r2SCAN on r2SCAN+rVV10 geometries gives an O atom (bonded to H and C, and to Hf of the surface) of intact adsorbed hexafluoroacetylacetone (enol) on HfO2(-111) (monoclinic, clean surface) (adsorbed at an areal density of 0.76/nm²) (remark: at best metastable, as a reacted form is lower) a Bader atomic charge q(O) in the electronic ground state of -1.17 e, a QTAIM charge of O in the presence of the core hole, including the hole's charge of -0.74 e and an adsorbate's uptake of Bader electrons in response to core ionisation (overstates the charge transfer) of 0.21.

transition-state theory on r2SCAN+rVV10 predicts that the reaction H* + Cl* → HCl(g) (recombinative desorption) at the two atoms of one dimer (Ge-H and Sn-Cl) on otherwise bare Ge(001)-(2×1) (surface supercell of 2.56 nm²) (remark: this method missed its lab check on barriers; the products lie above the transition state; the reference surface relaxed to a lower form) has a lg(k/s⁻¹) at 300 °C of -0.5, a lg(k/s⁻¹) at 400 °C of 1.5 and a lg(k/s⁻¹) at 500 °C of 3.0.